| crystal | space group | case | functional | nitrogen-14 hyperfine interaction tensor eigenvalue closest to zero [MHz] | ¹⁴N HFC principal value A_ii (second largest in magnitude) [MHz] | largest-magnitude principal value of the ¹⁴N hyperfine tensor [MHz] | core polarisation term of the ¹⁴N isotropic HFCC [MHz] |
|---|---|---|---|---|---|---|---|
| h-BN | - | N_B defect, at the measured lattice, charge +1, spin 1/2, about D3h symmetry, nucleus: N with 3 B at 1.42 to 1.46 Å, 2.89 Å from the atom with the most spin, mean of 3 alike | HSE06 | -0.14 | -0.51 | 3.75 | -1.44 |
| wurtzite AlN | P6₃mc | Ir_Al defect, charge -2, spin 1, about C3v symmetry, nucleus: N with 3 Al at 1.82 to 1.83 Å and 1 Ir at 2.25 Å, 2.25 Å from the atom with the most spin, mean of 3 alike | HSE06 | 5.85 | 6.46 | 11.6 | -1.74 |